At the RPBE on rescaled rev-vdW-DF2 geometries level, hydrogen interstitial in the subsurface region of Cu(100) (the most weakly bound atom of an adsorbed layer of 10.2 H atoms/nm² (6 per cell), with the others left on the surface, most stable site 2.15 to 4.3 Å deep) (remark: the same calculation in rev-vdW-DF2 missed its lab check on pure metals; metastable, as a structure with another adatom moved lies lower; reference state: metastable, as a structure with another adatom moved lies lower) shows an energy relative to H on the surface of 0.48 eV.
At the rev-vdW-DF2 level, an interstitial H atom beneath the Al3Ti(110) surface with Al termination (the most weakly bound atom of an adsorbed layer of 10.0 H atoms/nm² (7 per cell), with the others left on the surface, most stable site up to 2.15 Å deep) (remark: this method missed its lab check on pure metals) shows an energy relative to H on the surface of 0.31 eV.
At the BEEF-vdW on rescaled rev-vdW-DF2 geometries level, hydrogen interstitial in the subsurface region of Mo(100) (the most weakly bound atom of an adsorbed layer of 15.1 H atoms/nm² (12 per cell), with the others left on the surface, most stable site up to 2.15 Å deep) (remark: the same calculation in rev-vdW-DF2 missed its lab check on pure metals) shows an energy relative to H on the surface of 0.95 eV.